First-principles data

| Crystal | Case | Functional | Work function [eV] |
|---|---|---|---|
| TaS2 | ultrathin sheet | DFT-PBE | 5.03 |